Calculated properties

1. trigonal Cu7 Ni5 (space group P3m1, no. 156), +2.4% biaxial strain in the (0001) plane: r2SCAN DOS within ~0.4 eV of EF 0.742 states/eV per atom, largest local magnetic moment (spin contribution) 0.696 μB
2. tetragonal Hf1 N5 Zr4 (space group I4/mmm, no. 139), +2.4% biaxial strain in the (001) plane, other dimensions held: r2SCAN DOS within ~0.2 eV of EF 0.342 states/eV per atom, total energy per atom referenced to zero strain 25.89 meV atom⁻¹, mean biaxial stress (tension positive) 13.81 GPa
3. CdI3 (space group C2), +1.6% biaxial strain in the (100) plane: PET-MAD-S 1.6 (machine-learned potential) volume per atom 46 A^3/atom
4. monoclinic Ba1 O8 Sr1 Zr3 (space group Cm, no. 8): BLYP (remark: doubtful) harmonic average of the effective mass of holes over crystal directions 3.307 m₀
5. Mo3Ru2Cu3 (space group R32): HSE06 (remark: without LO-TO splitting) highest phonon wavenumber at q = 0 (without LO–TO splitting) 305 cm^-1
6. SmB5C (space group P4mm): SevenNet-l3i5 (machine-learned potential) B0 165 GPa
7. monoclinic Al8 Ta2 W1 (space group C2/m, no. 12), -3% uniaxial strain along [001], other dimensions held: PBEsol DOS within ~0.4 eV of EF 0.378 states/eV per atom, total energy per atom referenced to zero strain 11.11 meV atom⁻¹, stress along the uniaxial loading direction (positive for tension) -7.876 GPa
8. tetragonal Ba1 P1 Pt2 (space group I4_1/amd, no. 141), +3% biaxial strain in the (110) plane: PBEsol volume per atom 26 A^3/atom
9. triclinic Cl6 O1 S1 Ti1 (space group P-1, no. 2), at 3 GPa: r2SCAN+D3(BJ) harmonic average of the effective mass of holes over crystal directions 2.262 m₀
10. pyrochlore Y2Mo2O7, +2% biaxial strain in the (001) plane: PBEsol total magnetic moment per atom 0.4 μB per atom
11. orthorhombic H1 S1 Sc1 Se1 (space group Cmc2_1, no. 36), +3% biaxial strain in the (010) plane: MN15-L calculated smallest direct gap 2.108 eV
12. monoclinic C1 N4 O1 Zr6 (space group C2, no. 5), +3% biaxial strain in the (001) plane: r2SCAN maximum distance from C to its first-shell neighbors 2.318 angstrom, εzz (z normal to the (001) plane) -2.142 %